Within r²SCAN-D4//ωB97X-D3(BJ), the gas-phase dissociation Ge(OMe)2 → Ge(OMe) + OCH3 (remark: not checked against measurements) is found to have a 0 K bond dissociation energy of 3.78 eV. Within scalar-relativistic ωB97M-V, the Sc–Tc pair (neutral atoms, isolated) (pair energy minus the sum of the isolated-atom energies, lowest state found) (remark: not checked against measurements) is found to have an interatomic potential at 0.25 Å of 9420.2 eV, an interatomic potential at 0.3 Å of 6271.8 eV, an interatomic potential at 0.35 Å of 4246.0 eV, an interatomic potential at 0.4 Å of 2945.2 eV, an interatomic potential at 0.45 Å of 2115.2 eV and an interatomic potential at 0.5 Å of 1556.9 eV. Within DD-r²SCAN, Cd on the Hf site in m-HfO₂ (most stable geometry for each charge state) (remark: not checked against measurements) is found to have a charge-state transition level (2-/0) referenced to the VBM of 1.64 eV, a pressure derivative of the (0/-2) level position above the valence-band maximum of 5 meV/GPa and a d(E_C − E_T)/dp, 0/-2 level of 3 meV/GPa. Within ωB97M-V//ωB97X-D3(BJ), gaseous Fe(acac)2 (name: bis(acetylacetonato)iron) (remark: spin-contaminated) is found to have a weight of Fe-centered 3d orbitals in the relaxed anion's excess-electron orbital of 94 % and a root-mean-square radius of the excess electron's orbital at the optimized anion geometry of 0.9 Å. gaseous C2F⁺ (triplet, cation of: fluoroethynyl radical) was studied in ωB97X-D3(BJ), where its zero-point energy equals 0.193 eV. LaIrGe₃ (I4mm) (r2SCAN lattice parameters and atomic positions) was studied in LAK, where its ρλ along the a axis at constant λ equals 25.2 ×10⁻¹⁶ Ω m², its (ρ₀λ)_c, constant mean free path equals 17.3 ×10⁻¹⁶ Ω m² and its ρ·λ (constant-MFP model, with ρ taken as 3/Tr σ) equals 21.8 ×10⁻¹⁶ Ω m². The etch step (*Si)SiHF2 + HCl(g) → *SiH + SiHClF2(g) (HCl breaking the last Si-Si back bond) on Si(111), with one H on each top Si atom (1.15 nm² cell) was studied in HSE06-D3(BJ)//r²SCAN+rVV10 with a ωB97M-V cluster correction (remark: not checked against measurements), where its energy of adsorption before reaction (negative = favourable) equals -0.20 eV, its ΔE (separated reactants → separated products) equals -0.83 eV, its E(adsorbed products) − E(separated reactants) equals -1.06 eV and its energy required to desorb the volatile reaction product equals 0.23 eV. Within r2SCAN, an O atom (bonded to 2 Ga and 1 Zn; 3.79 Å from the defect) at interstitial H (charge +1; as a hydroxyl; nearest metals Zn at 2.4 Å, Ga at 2.6 Å, Ga at 2.6 Å, In at 3.1 Å and Zn at 3.2 Å) in a-InGaZnO₄ at a low density of 5.53 g/cm³ (remark: such values missed their lab check; a learned potential made the glass) is found to have an oxygen-17 quadrupolar coupling C_Q of -4.32 MHz and a quadrupolar asymmetry parameter η_Q of 0.83. A Ga atom (bonded to 5 O; to 4 O without the defect; 2.86 Å from the defect) at an O vacancy (charge 0; the missing O was bonded to 1 In and 2 Ga; nearest metals In at 1.6 Å, Ga at 1.7 Å, Ga at 2.9 Å, In at 3.1 Å and Zn at 3.4 Å) in amorphous In-Ga-Zn-O (In:Ga:Zn = 1:2:1) was studied in r2SCAN (remark: not checked against measurements; a learned potential made the glass; includes a lasting rearrangement of the glass; with the core hole its sign may differ), where its initial-state Ga 1s core-level binding energy shift relative to the Ga average in the defect-free film equals 0.45 eV and its initial-state gallium 1s core-electron binding energy minus that of the same atom without the defect equals 0.14 eV. A monovacancy in diamond (C) (net magnetization 0 μB (q = 0), 1 μB (q = -1), metastable geometry for q = -1) was studied in HISS (remark: the spin is unsure; may be a broken-symmetry spin state; such values missed their lab check), where its vertical emission energy for radiative capture of an electron by the defect in charge state 0 equals 2.86 eV, its vertical optical ionization energy, electron to the conduction band, initial charge state -1 equals 3.12 eV, its vertical emission energy for radiative hole capture at charge state -1 equals 2.90 eV and its vertical photoionisation energy for hole release from charge state 0 equals 3.16 eV. the gas-phase reaction ZrCp(NMe2)3 + NH3 → ZrCp(NH2)(NMe2)2 + HNMe2 was studied in transition-state theory on ωB97M-V//PBE0-D3(BJ) (remark: not checked against measurements; the barrier from the reactants' complex may be much higher), where its common logarithm of the pseudo-unimolecular rate constant in s⁻¹ at 200 °C with the co-reactant at 100 Pa equals -1.6, its common logarithm of the pseudo-unimolecular rate constant in s⁻¹ at 300 °C with the co-reactant at 100 Pa equals -1.0 and its common logarithm of the pseudo-unimolecular rate constant in s⁻¹ at 400 °C with the co-reactant at 100 Pa equals -0.5. the reaction Mo(PhEt)2* → Mo(PhEt)* + PhEt* on Mo(110) precovered with 4.6 H per nm² (1.75 nm² cell, PhEt: ethylbenzene) was studied in harmonic transition-state theory on r²SCAN+rVV10//rev-vdW-DF2 (remark: the same calculation in rev-vdW-DF2 missed its lab check on clean surfaces' barriers; the path may rise further; only an estimate, as no saddle converged; may be too fast, as any rise to the separated fragments isn't counted), where its log10 of the forward rate coefficient in s⁻¹ at 200 °C equals 1.4, its log10 of the forward rate coefficient in s⁻¹ at 300 °C equals 3.2 and its log10 of the forward rate coefficient in s⁻¹ at 400 °C equals 4.5. An O atom (bonded to 2 In and 1 Ga; 3.14 Å from the defect) at an O vacancy (charge +2; the missing O was bonded to 1 In and 2 Ga; nearest metals In at 1.9 Å, Ga at 2.0 Å, Ga at 2.1 Å, In at 3.3 Å and In at 3.4 Å) in a-InGaO (In:Ga = 1:2) was studied in r2SCAN (remark: such values missed their lab check; a learned potential made the glass; includes a lasting rearrangement of the glass), where its oxygen-17 quadrupolar coupling C_Q equals 2.64 MHz and its quadrupolar asymmetry parameter η_Q equals 0.54. the gas-phase reaction Zr(NMe2)3(OiPr) → Zr(NMe2)2(OiPr) + NMe2 was studied in PBE0-D3(BJ) (remark: not checked against measurements), where its DH_298 (bond dissociation enthalpy) equals 350.2 kJ mol⁻¹ and its ΔrS(298 K, 1 bar) equals 192 J/(mol K). Within a collision-limit estimate on ωB97M(2)//PBE0-D3(BJ), the gas-phase reaction Pd(CO)4 → Pd(CO)3 + CO (remark: not checked against measurements) is found to have a common logarithm of an upper bound on the high-pressure-limit rate constant in s⁻¹ at 200 °C of 12.1. The reaction PhCOOH → C7H5O2* + H* (by O-H scission, opening one of the surface's Si-N bonds; PhCOOH = benzoic acid) on a-Si₃N₄ slab terminated by NH₂ (4.3 nm⁻²) and NH (4.3 nm⁻²) (in-plane cell area 1.16 nm²) was studied in r²SCAN+rVV10 (remark: its edge-sharing tetrahedra may be unusually reactive; one patch of a glass that a learned potential made; the slab has a lower form), where its final-state (FS) bond length of the new H–N bond equals 1.01 Å and its final-state (FS) bond length of the new O–Si bond equals 1.72 Å. Within HSE06, an Al atom (bonded to 4 As at 2.46 Å; 6.4 Å into the AlAs from the interface) in a stack of AlAs grown pseudomorphically on GaAs(001) (remark: one small model of the interface) is found to have an Al IAO charge (ground state) of 0.33 e. the gas-phase DEA pathway of NiF(OH) with NiF⁻ as the ionic fragment and OH as the neutral fragment was studied in r²SCAN-D4//ωB97X-D3(BJ) (remark: not checked against measurements; a ground state's spin is unsure), where its thermochemical onset at 0 K equals 2.72 eV. Within RPBE//rev-vdW-DF2, a (011) slab of PtSi (Pnma) (outer planes as cut: Si2/Si2/Pt2/Pt2 at depths of 0.0/1.0/1.9/2.2 Å, axes: 5.7 × 3.6 × 6.0 Å) (remark: not checked against measurements; the surface reconstructs far from this termination) is found to have a surface energy (at mid-range chemical potentials) of 1.38 J/m2. the gas-phase reaction Hf(CH3O)3Cp + SiH(NH2)3 → HfH(CH3O)3 + Si(NH2)3(cyclo[CHCHCHCHCH]) (second reactant: a molecular model of a hydride on nitride; surface modeled: silicon nitride) was studied in ωB97X-D3(BJ) (remark: another of the model's groups binds in the highest saddle, which may lie too low), where its Δ‡S at 298 K and 1 bar (singlet PES, referenced to separated reactants) equals -209.9 J/(mol K) and its ΔZPVE from the separated reactants to the singlet TS equals 7.9 kJ mol⁻¹. The reaction AcOH → OAc* + H* (by O-H scission; AcOH = acetic acid) on clean (111) surface of platinum (in-plane cell area 1.07 nm²) was studied in r²SCAN+rVV10 (remark: this method missed its lab check on barriers; its electronic state is in doubt), where its surface reaction barrier starting from the adsorbed state equals 0.60 eV and its apparent barrier (transition state vs. separated reactants) equals -0.28 eV. Within PW6B95-D3(BJ)//ωB97X-D3(BJ), the gas-phase reaction Mo(MeCp)(CO)2(NO) + SiH(NH2)3 → MoH(CO)2(NO) + Si(NH2)3(cyclo[C(CH3)CHCHCHCH]) (second reactant: a molecular model of a hydride on nitride; surface modeled: silicon nitride) (remark: not checked against measurements; the saddle lies below the separated products; another of the model's groups binds in the highest saddle, which may lie too low) is found to have an activation enthalpy at 298 K relative to the separated reactants on the singlet surface of 142.8 kJ mol⁻¹. A C atom (bonded to 3 H and C; C-C 1.51 Å) of intact adsorbed Si(OEt)4 on pristine ruthenium (0001) substrate (surface coverage 0.99 nm⁻²) was studied in r²SCAN ΔSCF on r²SCAN+rVV10 geometries (remark: not checked against measurements), where its initial-state part of the C 1s shift (relative to C bonded to 3 H and C in gaseous Si(OEt)4, after adding the adsorbate-free surface's work function) equals 2.51 eV. Within r²SCAN ΔSCF on r²SCAN+rVV10 geometries, an O atom (in a molecule with no bond to the surface; bonded to P; accepting 2 H bonds from O) of intact adsorbed BuPO3H2 on amorphous SiO₂ surface with OH at an areal density of 4.1 nm⁻² (surface coverage 0.69 nm⁻²) (remark: its lab check passed, but had no case like this; one small patch, and a learned potential made the glass; the surface is metastable, as it has a lower form) is found to have an O 1s BE (vs. E_vac of the adsorbate-free surface, one-point calibration to experiment) of 537.17 eV, a binding energy offset of the oxygen 1s photoemission peak from the substrate's own peak of -1.03 eV, an initial-state contribution to the O 1s core-level shift relative to the substrate peak of -0.89 eV and an O 1s XPS shift due to final-state effects, measured from the substrate's own peak of -0.14 eV. A self-supporting film (orientation (101̄0), thickness 1.19 nm) of Os (P6₃/mmc) (10 atomic layers thick, both Os surface layers 0.79 Å above the subsurface layer as cut, current in the [12̄10] direction at 300 K) was studied in PBEsol + non-self-consistent spin-orbit coupling on rescaled r²SCAN geometries (remark: not checked against measurements; functionals differ widely on its moments), where its ballistic conductance per unit width at E − E_F = -0.2 eV equals 17.8 G₀/nm, its ballistic conductance per unit width at E − E_F = -0.1 eV equals 18.4 G₀/nm, its ballistic conductance per unit width at E − E_F = +0.1 eV equals 18.2 G₀/nm and its ballistic conductance per unit width at E − E_F = +0.2 eV equals 18.4 G₀/nm. polar orthorhombic (Pca21) ZrO2 with Ge on 6.25% of the cation sites ((111) film at -2% biaxial strain, one quasi-random Zr30Ge2O64 cell, single domain, axis 1 the long one and 3 along the polarization as counted from fluorite) was studied in r2SCAN (remark: not checked against measurements), where its elastic constant C44 equals 75 GPa, its elastic constant C55 equals 41 GPa and its elastic constant C66 equals 93 GPa. polar orthorhombic (Pca21) ZrO₂ ((011) growth plane, +2% biaxial strain) was studied in PBEsol (remark: not checked against measurements), where its a-axis lattice parameter equals 5.362 Å, its unit-cell parameter b equals 5.054 Å and its c-axis lattice parameter equals 5.087 Å. diffusion of Mn through the fcc Cu lattice was studied in r2SCAN (remark: this method missed its lab check), where its activation energy for migration of the Mn–vacancy pair on Cu sites equals 0.76 eV. the gas-phase reaction SiF4(PMe3) → SiF4 + PMe3 was studied in ωB97M-V//PBE0-D3(BJ) (remark: not checked against measurements), where its DH_298 (bond dissociation enthalpy) equals 18.8 kJ mol⁻¹, its Gibbs free energy of reaction at 298 K and 1 bar equals -25 kJ mol⁻¹, its Gibbs free energy of reaction at 500 K and 1 bar equals -57 kJ mol⁻¹ and its Gibbs free energy of reaction at 700 K and 1 bar equals -89 kJ mol⁻¹. The reaction BuNH2 → C4H10N* + H* (by N-H scission, with the H going to the surface's N; BuNH2 = butylamine) on bare TiN(100) surface (in-plane cell area 1.16 nm²) was studied in r²SCAN+rVV10 (remark: not checked against measurements), where its ΔE_r for forming the adsorbed products from the non-interacting reactants equals -0.37 eV. Within optB86b-vdW, an antiparallel-stacked HfSe₂ bilayer (interlayer sliding, AbC AcB → AbC BaC) (out-of-plane pressure of 4 GPa, stacking labeled bottom to top, anions in uppercase) (remark: not checked against measurements) is found to have a lattice constant set equal to that of the freestanding monolayer of 3.728 Å, a change in the electrostatic potential step (top vacuum minus bottom vacuum) of -210.0 mV, a switchable 2D polarization (half the absolute change in out-of-plane dipole moment per unit area) of 0.930 pC/m, a C11 (2D, monolayer) of 73.1 N/m and a C12 (2D, monolayer) of 13.6 N/m. chlorine substituted for nickel at the coincidence-site-lattice (CSL) interface of NiAl(110) and Ru(0001) (substitutional Ni site, distance to interface 1.1 Å, area per solute atom 0.93 nm², surface unit cell ratio 8:15, rotation angle 30°, Ru strain -0.2% and -2.2%) was studied in r2SCAN (remark: not checked against measurements; an idealized interface, with no sites tried inside the Ru), where its bulk-to-segregation-site energy difference for the solute, substitutional in bulk NiAl as reference (negative = exothermic segregation) equals -0.91 eV.